r²SCAN on r²SCAN+rVV10 geometries run on (0001) face of ruthenium with 25% of its hcp hollows filled by oxygen in a 2×2 superstructure, surface Ru atom (bonded to 9 Ru, and to N of the adsorbate; 1.1 Å below the adsorbate-free surface's top heavy atom) beside intact adsorbed HNEtMe, surface coverage 0.99 nm⁻² finished: Bader charge of Ru (ground state) = 0.13 e, Bader charge of Ru (with the core hole, counting its charge) = -0.17 e